Simulation summary

compound	space group	theory	result
C3H5NO2SZn	P212121, #19	r2SCAN+rVV10	K0 24 GPa
Sn2Co2La2C	C2/m, #12	r2SCAN	elastic constant C11 107 GPa; elastic constant C12 62.4 GPa; elastic constant C13 51.7 GPa; elastic constant C22 188 GPa; elastic constant C23 71.6 GPa; elastic constant C33 142 GPa
Bi2OS2	Ibam, #72	r2SCAN+rVV10	elastic constant C11 103 GPa; elastic constant C12 25.4 GPa; elastic constant C13 44.8 GPa; elastic constant C22 86.6 GPa; elastic constant C23 3.2 GPa; elastic constant C33 139 GPa
PtMo6Ge	Pm-3, #200	r2SCAN	lightness in the CIE L*a*b* color space 85; CIELAB a* (+ red, − green) -1; b* 3; C* (CIELAB color) 3